Computed values

AM05 gives Mg-site Mo in bridgmanite (MgSiO3) (1 of 8 replaced) (remark: doubtful: it includes the strain energy of another functional's geometry) a substitution energy E_sub of 7.08 eV.
HLE17 predicts that Mo3CrC4 [Imm2] has a DOS within ~0.2 eV of EF of 0.294 states/eV per atom.
SCAN predicts that Ti6HfCN6 [R3m] (remark: doubtful: it includes the strain energy of another functional's geometry) has an E_form of -1.84 eV per atom.
r2SCAN predicts that Ru-site Pb in RuAl2 [Fddd] (1 of 8 replaced) has a substitution energy E_sub of 6.67 eV.
HISS predicts that Nb2Te [C2/m] has a calculated band gap of 0.00 eV.
PET-MAD-S 1.6 (machine-learned potential) gives neutral antisite Zn on the Mg sublattice in MgZn2S3 [I-4m2] (vs. pure elements, 30 atoms/cell) an energy of formation of 1.29 eV.
vdW-DF3-opt2 predicts that the (0 0 1) surface plane of Na2CdSiSe4 [I-42m] (slab thickness = 9.9 Å) has an ionisation energy of 5.71 eV.
PBEsol predicts that the (11-20) surface of Cs3K2AuAs2 [R-3m] (14.9 Å film) has a surface energy of 0.31 J/m^2.
WC gives the (0 1 0) surface plane of In3PSb2 [Cm] (slab thickness = 13.4 Å) (remark: doubtful: it includes the strain energy of another functional's geometry) a surface energy of 0.51 J/m^2.
r2SCAN predicts that the (1 1 0) surface plane of Mg3ScNi4 [P4/mmm] (slab thickness = 10.9 Å) has a workfunction of 4.06 eV.
PBEsol predicts that the (11-20) surface plane of La2Pt3PdSn2 [P3m1] (slab thickness = 4.6 Å) has a workfunction of 3.36 eV.
HSE06+D3 predicts that TiSn3S2Se6 [Cm] has a calculated band gap of 0.78 eV.
PBEsol predicts that Hf2Zr3Rh3 [Immm] has a frequency of the lowest Γ-point optical mode (negative values denote imaginary frequencies) of 70.80 cm-1.
PBEsol predicts that In substituting for Ga in MgHfRhGa [F-43m] (1 in 8) has a DOS within ~0.4 eV of EF of 0.451 states/eV per atom.
PET-OMat-S (machine-learned potential) gives the (0001) surface plane of FeRh4Si2 [R-3m] (slab thickness = 6.6 Å) a surface energy of 1.70 J/m^2.
r²SCAN+D4 predicts that the (10-10) surface plane of CaMg3 [P63/mmc] (slab thickness = 11.7 Å) (remark: doubtful) has a DOS within ~0.2 eV of EF of 0.587 states/eV per atom.
HSE06 predicts that TiTa2WN4 [P3m1] has a bulk elastic modulus of 357 GPa.
r2SCAN predicts that Zr-site Sc in Hf3Zr3In [P63/m] (1 of 12 replaced) has a DOS within ~0.4 eV of EF of 0.940 states/eV per atom.
r²SCAN+D4 predicts that Zn-site Hg in Ag2ZnI4 [Pmn21] (1 of 4 replaced) has a substitution energy E_sub of 1.04 eV.
PBEsol gives the (100) surface of Au2Cu2SnBi [I4mm] (4.2 Å film) a workfunction of 4.04 eV.
PBEsol predicts that Ba4NiSbO8 [P2/m] (remark: doubtful: it relaxed to a cell whose proportions differ from the given one's by over 8%) has a largest local magnetic moment (spin contribution) of 0.721 μB.
HSE06 predicts that Se-site S in BaSrSe2O6 [R-3] (1 of 8 replaced) has a calculated widest gap in the density of states around EF of 5.537 eV and a calculated occupied-unoccupied gap of 5.537 eV.
PBEsol gives WCo2Ni [I4/mmm] a volume of 11.3 A^3/atom.
r2SCAN gives a neutral La vacancy in La2Ni3IrSn4 [P-4m2] (vs. pure elements, 30 atoms/cell) an energy of formation of 4.34 eV.
MACE-MPA-0 (machine-learned potential) predicts that Ga-site Cd (site 3 of 4) in Mg2ZnGa9 [P4/mmm] (1 of 18 replaced) has a substitution energy E_sub of 0.15 eV.
PBEsol predicts that the (1 0 0) surface plane of Cd2Hg2ZnS5 [I-4m2] (slab thickness = 8.1 Å) has a calculated band gap of 1.18 eV.
HSEsol predicts that Ga substituting for Al (12-fold site) in Al3C [R-3m] (1 in 21) has a DOS within ~0.4 eV of EF of 0.210 states/eV per atom.
r2SCAN predicts that a film, in (110) orientation, of Co2PtAl3 (thickness: approx. 8 Å, indexing: ordered cell, substitution: Ga for outermost Al) has a magnetic moment per atom of 0.26 Bohr magnetons per atom.
r2SCAN predicts that a film, in (001) orientation, of Au6Ag5In (~12 Å thick ({110} of the parent tetragonal lattice), outermost Au replaced by Cu) (remark: doubtful) has a DOS within ~0.2 eV of EF of 0.297 states/eV per atom.
HSE06 predicts that the (0 1 0) surface plane of Hf3TaNb2C6 [C2/m] (slab thickness = 4.8 Å) has a calculated band gap of 0.00 eV.
HISS gives a (11-20) film of AgInSe2 (about 9 Å thick (on the ordered crystal's own axes), with Te for the outermost Se) a calculated band gap of 1.73 eV.
PET-OMat-S (machine-learned potential) gives the (0 0 1) surface plane of Zr2NiCu [P21/m] (slab thickness = 17.8 Å) a surface energy of 1.80 J/m^2.